{"formula": "Hf4Zr2GaSb2", "sg": "Amm2", "xc": "HISS", "near-Fermi-level density of states (DOS, window half-width ≈ 0.4 eV) [states/eV per atom]": 0.277, "mixing enthalpy with respect to P-62m Hf6GaSb2 and P-62m Zr6GaSb2 [meV per atom]": -29.66}
{"formula": "monoclinic Ga3AlPt2Sr2Si2", "sg": "C2", "xc": "DFT-LDA", "remark": "doubtful: it includes the strain energy of another functional's geometry", "E_f [eV atom⁻¹]": -0.75}
{"formula": "monoclinic ZnCd3SSe3", "sg": "Pm", "case": "neutral S antisite on the Se site (site 3 of 3), 32-atom supercell", "xc": "r2SCAN0", "calculated widest band gap in the vicinity of the Fermi level [eV]": 2.589, "calculated electronic gap between occupied and empty levels [eV]": 2.589}
{"formula": "trigonal InCr2Cl6", "sg": "P-31m", "xc": "HSE06 hybrid DFT", "calculated band gap E_g [eV]": 0.00}
{"formula": "SbS2", "sg": "C2/m", "case": "sheet, 1 layer", "xc": "DFT-LDA", "E_vac − E_VBM [eV]": 4.93}
{"formula": "CoPt3Ni2", "sg": "C2/m", "xc": "optB86b-vdW", "near-Fermi-level density of states (DOS, window half-width ≈ 0.2 eV) [states/eV per atom]": 1.324, "spin polarization ratio near the Fermi energy [%]": -58.81, "highest spin moment of any atom [μB]": 1.800}
{"formula": "Nb3TeCl7", "sg": "P-3m1", "case": "sheet, 1 layer", "xc": "vdW-DF2", "remark": "doubtful", "E_vac − E_VBM [eV]": 5.78}
{"formula": "TiSn3S8", "sg": "P2/m", "case": "sheet, 2 layers", "xc": "TASK", "calculated minimum direct energy gap [eV]": 1.613}
{"formula": "Y8BTe4S3", "sg": "R-3m", "case": "C substituting for S, 1 in 6", "xc": "DFT (PBEsol)", "near-Fermi-level density of states (DOS, window half-width ≈ 0.4 eV) [states/eV per atom]": 0.333}
{"formula": "tetragonal PdCoSi(100) surface", "sg": "P4/nmm", "case": "3.5 Å slab", "xc": "r2SCAN+rVV10", "work function [eV]": 4.69}
{"formula": "tetragonal ZnLa2BaS5", "sg": "I4/mcm", "case": "Hf substituting for La, sublattice concentration 1/8", "xc": "vdW-DF2", "remark": "doubtful: the moment doesn't fit the electron count, so bands are partly filled on this k-mesh", "net spin magnetic moment per cell [μB]": 0.766, "highest spin moment of any atom [μB]": 0.282}
{"formula": "Ga5PAs3Sb", "sg": "Imm2", "xc": "DFT (PBEsol)", "mean atomic volume [Å³ per atom]": 23.2}
{"formula": "TiNb2Ru6Al3", "sg": "C2/m", "case": "Cd substituting for Al (site 2 of 2), 1 in 6", "xc": "DFT (PBEsol)", "near-Fermi-level density of states (DOS, window half-width ≈ 0.4 eV) [states/eV per atom]": 0.587}
{"formula": "chalcopyrite magnesium silicon arsenide", "case": "Ag substituting for Si, sublattice concentration 1/16", "xc": "r2SCAN+D3(BJ)", "substitution energy E_sub [eV]": 3.07}
{"formula": "orthorhombic Sn2Ca12SiGeO4", "sg": "Pmm2", "xc": "r2SCAN meta-GGA", "mixing enthalpy with respect to Pmma Ca6SnGeO2 and Pmma Ca6SnSiO2 [meV per atom]": -0.003}
{"formula": "orthorhombic Zn5Mg2Te7", "sg": "Imm2", "case": "neutral Te monovacancy (site 2 of 4), 28-atom supercell", "xc": "HSEsol", "calculated widest band gap in the vicinity of the Fermi level [eV]": 2.086, "calculated electronic gap between occupied and empty levels [eV]": 2.086}
{"formula": "IrCo", "sg": "P-6m2", "case": "(11-20) surface, 7.9 Å film", "xc": "r2SCAN+rVV10", "work function [eV]": 4.70}
{"formula": "rhombohedral InCdAsS(11-20) surface", "sg": "R3m", "case": "10.6 Å slab", "xc": "HSE06 hybrid DFT", "calculated band gap E_g [eV]": 1.76}
{"formula": "rhombohedral Al4CuNi2", "sg": "R-3m", "xc": "HISS", "calculated band gap E_g [eV]": 0.00}
{"formula": "monoclinic Sn2Mg2GeO8", "sg": "C2/m", "xc": "rev-vdW-DF2", "calculated widest band gap in the vicinity of the Fermi level [eV]": 2.350, "calculated electronic gap between occupied and empty levels [eV]": 2.350}
{"formula": "MgSbSe2Br", "case": "(110) film, about 11 Å thick (on the ordered crystal's own axes)", "xc": "DFT (PBEsol)", "lattice constant a [Å]": 6.789, "length of lattice vector b [Å]": 9.929, "average nearest-neighbor distance [Å]": 2.589, "vertical height h between the lowest and highest atoms [Å]": 10.60}
{"formula": "monoclinic SrSbO2Cl(010) surface", "sg": "P2_1/m", "case": "4.2 Å slab", "xc": "HSE06 hybrid DFT", "average nearest-neighbor distance [Å]": 2.207, "separation of the film's two opposite outermost atomic planes [Å]": 3.163, "shortest interatomic distance [Å]": 1.897}
{"formula": "cubic CuTa4Te4Se4", "sg": "F-43m", "case": "neutral Se antisite on the Te site, pure-element reservoirs, 52-atom supercell", "xc": "r2SCAN+D3(BJ)", "E_f [eV]": -0.46}
{"formula": "Al2NbTa2", "case": "thin film exposing the (100) face, ~14 Å thick, indexed on the ordered crystal's axes, outermost Al replaced by In", "xc": "r2SCAN meta-GGA", "work function [eV]": 4.43}
{"formula": "PtPdAl", "sg": "Pnma", "xc": "DFT (PBEsol)", "near-Fermi-level density of states (DOS, window half-width ≈ 0.4 eV) [states/eV per atom]": 0.339}
{"formula": "TiTa5", "sg": "P21/m", "case": "(001) surface, 16.0 Å film", "xc": "EAM (force field)", "specific surface energy [J m⁻²]": 2.32}
{"formula": "BaMgS2", "sg": "Pnma", "xc": "HSE06 hybrid DFT", "lattice constant a [Å]": 7.255, "length of lattice vector b [Å]": 4.128, "c [Å]": 14.04, "mass density [g/cm³]": 3.566, "average nearest-neighbor distance [Å]": 2.626, "shortest interatomic distance [Å]": 2.420}
{"formula": "NbRh2Zn", "sg": "I4/mmm", "xc": "r2SCAN meta-GGA", "near-Fermi-level density of states (DOS, window half-width ≈ 0.4 eV) [states/eV per atom]": 0.354}
{"formula": "wakefieldite (yttrium orthovanadate)", "case": "Ir substituting for vanadium, 16.7% Ir doping", "xc": "rev-vdW-DF2", "calculated electronic gap between occupied and empty levels [eV]": 0.525}
{"formula": "infinite-layer CuSrO2", "sg": "P4/mmm", "case": "Rh substituting for Sr, sublattice concentration 1/8", "xc": "DFT-LDA", "near-Fermi-level density of states (DOS, window half-width ≈ 0.4 eV) [states/eV per atom]": 0.344}
{"formula": "rhombohedral tantalum ditelluride", "sg": "R3m", "case": "freestanding sheet, 3 monolayers", "xc": "r2SCAN+D3(BJ)", "average nearest-neighbor distance [Å]": 2.792, "vertical height h between the lowest and highest atoms [Å]": 17.53, "mean interlayer distance [Å]": 6.950}
{"formula": "monoclinic Ga5InN5As", "sg": "Cm", "case": "neutral N monovacancy (site 1 of 5), 36-atom supercell", "xc": "HSE06 hybrid DFT", "near-Fermi-level density of states (DOS, window half-width ≈ 0.4 eV) [states/eV per atom]": 0.086}